Computed values

* Ag$_{2}$SrO$_{2}$(100) surface [I4$_{1}$/amd]: DFT (r2SCAN) (remark: may be polar) surface energy 0.77 J/m2
* Al$_{2}$SbAs(102) surface [I-42d]: DFT (r2SCAN) surface energy 0.73 J/m2
* Mn3Al [P63/mmc], (21-30) surface: DFT (r2SCAN) surface energy 1.73 J/m2
* AlCo$_{2}$Si$_{2}$(01-11) surface [P-3m1], no spin: DFT (r2SCAN) surface energy 1.82 J/m2